DFT results

* W₂TiSiC₄ (P3m1): SCAN calculated band gap 0.00 eV
* Ti3ZrS8 (R-3m): LDA calculated band gap 0.00 eV